At the r²SCAN+rVV10 level, V2MoSe4S2 in P3m1 shows a calculated minimum vertical gap between the valence and conduction bands of 0.78 eV.
At the HSE level, LiLuF4 in I41/a shows a calculated minimum vertical gap between the valence and conduction bands of 10.13 eV, a calculated band-gap energy (incl. SOC) of 10.02 eV and a calculated lowest direct bandgap including spin-orbit interaction of 10.05 eV. Experiment gives it a band gap of 11.0 eV (scheelite) and a band gap of 10.4 eV (scheelite, single crystal).
At the HSE level, Tl2PuO2Cl4 in C2/m shows a calculated minimum vertical gap between the valence and conduction bands of 2.23 eV.
According to HSE, ZnInF5 in C2/c has a calculated minimum vertical gap between the valence and conduction bands of 5.65 eV and a calculated band-gap energy (incl. SOC) of 5.65 eV.
According to r²SCAN, Ba4CaF10 in I4/m, no. 87 has a calculated minimum vertical gap between the valence and conduction bands of 7.40 eV.
According to HSE, K2CaThTe4 in P2/m, no. 10 has a calculated minimum vertical gap between the valence and conduction bands of 1.94 eV, a calculated band-gap energy (incl. SOC) of 1.69 eV and a calculated lowest direct bandgap including spin-orbit interaction of 1.69 eV.
According to HSE, Cs2TlNiOF5 in I4mm, no. 107 has a calculated minimum vertical gap between the valence and conduction bands of 2.94 eV and a calculated band-gap energy (incl. SOC) of 2.93 eV.
According to r²SCAN+U, AgCu4(PO4)3 in C2/c, no. 15 has a calculated minimum vertical gap between the valence and conduction bands of 1.39 eV.
At the r²SCAN+rVV10 level, Re2O7 in P212121 shows a calculated minimum vertical gap between the valence and conduction bands of 3.18 eV and a calculated band-gap energy (incl. SOC) of 3.06 eV.
At the r²SCAN level, KLiHfO3 in Cmcm shows a calculated minimum vertical gap between the valence and conduction bands of 5.04 eV and a calculated band-gap energy (incl. SOC) of 4.68 eV.
At the r²SCAN level, aluminium trifluoride (AlF3) in Cmmm, no. 65 shows a calculated minimum vertical gap between the valence and conduction bands of 8.98 eV. Experimentally, AlF3 (R-3c) has a band gap of 11.0 eV (approximate value).
At the r²SCAN+rVV10 level, C14H14O4 in P-1, no. 2 shows a calculated minimum vertical gap between the valence and conduction bands of 2.31 eV.